DFT results

compound	symmetry	case	theory	remark	result
a-TeO2	-	reaction Te-O + HF → Te-F + H-O of one molecule with one Te-O bond, product structure from scission of a representative 1.99 Å bond in a 126° Te–O–Te bridge, target Te originally bound to 4 O, departing O to 2 Te	r²SCAN+rVV10	a learned potential made the glass; other bonds change too; the molecule splits at another bond first; the attacked bond doesn't fully break	Bader atomic charge Q of the attacked tellurium centre 2.42 e; partial charge (Bader) on the leaving O -1.21 e; net atomic charge of the molecule's F from Bader analysis -0.76 e; q_Bader(transferred H) 0.66 e
TaP	I41md	free-standing 1.14 nm thick (001) film, 8 atomic layers, unlike faces with the top one Ta-terminated, with 9 H atoms/nm² adsorbed in an ordered layer on the top face, 300 K, current along the less conductive in-plane <100> axis	PBEsol + non-self-consistent spin-orbit coupling on rescaled r²SCAN geometries	not checked against measurements	ballistic-limit G/W (chemical potential shift Δμ = -0.2 eV) 5.11 G₀/nm; ballistic-limit G/W (chemical potential shift Δμ = -0.1 eV) 4.89 G₀/nm; ballistic-limit G/W (chemical potential shift Δμ = +0.1 eV) 3.62 G₀/nm; ballistic-limit G/W (chemical potential shift Δμ = +0.2 eV) 2.70 G₀/nm